[HSEsol] ordered EuCo2As0.5P1.5 (No. 38): net moment = 1.77 μB per atom
[v2-sregTM] Ag2Rh3Zn (No. 123): net moment = 0.21 μB per atom
[HSE06] VAu7 (No. 225), with the lattice vectors of VRh7: net moment = 0.43 μB per atom
[HSE06] LuFeO3 (No. 167): net moment = 1.00 μB per atom [experimental value: LuFeO3 (orthoferrite, Pnma): saturation moment per atom = 0.0108 μB (in a saturating field, weak ferromagnetic moment of canted antiferromagnet)]
[LAK] Pt2Fe7 (No. 162): net moment = 2.35 μB per atom
[r2SCAN] VO2 (Fm-3m), on the lattice of CrO2: net moment = 0.33 μB per atom
[PBEsol] Fe2CrCSn (No. 123), uniaxial ε_[001] = +3%, ε⊥ = 0: net moment = 0.62 μB per atom
[optPBE-vdW] FePd2Cu (No. 123), uniaxial strain ε = -0.75% along [001]: net moment = 0.88 μB per atom
[r2SCAN] SrRuIrO6 (P312) (remark: doubtful): net moment = 0.11 μB per atom
[PBEsol+U] MnSiO3 (R-3), +1.6% biaxial strain in the (0001) plane, other dimensions held: net moment = 0.00 μB per atom
[PBEsol+U] La2Cr2O3Se2 (No. 139), with the lattice vectors of La2Cr2O3S2: net moment = 0.89 μB per atom
[LDA] Ba2Fe2OS2F2 (I4/mmm): net moment = 0.84 μB per atom
[rVV10] VMnSe2 (No. 115): net moment = 0.00 μB per atom
[HSEsol] TaFePtPd (No. 119): net moment = 0.54 μB per atom
[mBEEF] CoNi2 (I4/mmm): net moment = 1.07 μB per atom
[LDA] Mn5Fe (No. 65) (remark: doubtful: the run may have ended in a false, metastable or unconverged electronic or spin state): net moment = 0.00 μB per atom
[PBEsol] Ag2CoSn (No. 194), with the lattice vectors of Mg2CoSn: net moment = 0.18 μB per atom
[r2SCAN] Mn2FeCoNi8 (No. 69) (remark: not the ground state): net moment = 1.43 μB per atom
[B1WC] Cs2NaFeCl6 double perovskite (Fm-3m), +2.25% shear strain between [001] and [110]: net moment = 0.50 μB per atom
[PBEsol] LaMnFeSn2 (No. 119) (remark: not the ground state): net moment = 1.08 μB per atom
[BEEF-vdW] BaMn2Bi2 (I4/mmm), at 0.5 GPa: net moment = 0.00 μB per atom
[PBEsol] Ru2Co2PtNi (No. 123): net moment = 0.58 μB per atom
[HSE06] DyIrSi3 (I4mm): net moment = 0.99 μB per atom
[WC] Sr2RuGaO6 (No. 225) (remark: not the ground state): net moment = 0.28 μB per atom
[PBEsol] Co4Si (No. 87), uniaxial ε_[001] = -1.5%, ε⊥ = 0: net moment = 0.79 μB per atom
[PBEsol+SOC] Sr2VWO6 (No. 225) (remark: not the ground state): net moment = 0.08 μB per atom
[r2SCAN+rVV10] TiSTe (No. 187): net moment = 0.02 μB per atom
[HSE12s] YFeAl2 (No. 63) (remark: doubtful: the cell isn't fully relaxed): net moment = 0.68 μB per atom
[r2SCAN+D3(BJ)] MgVI4 (No. 166), uniaxial strain ε = +1.2% along [11-20]: net moment = 0.50 μB per atom
[PBEsol] VNbO4 (No. 35): net moment = 0.30 μB per atom
[MVS] Mn4PtNi (No. 65): net moment = 2.23 μB per atom
[PBEsol] Ag3PdNi (No. 10), pressurized to 8 GPa: net moment = 0.02 μB per atom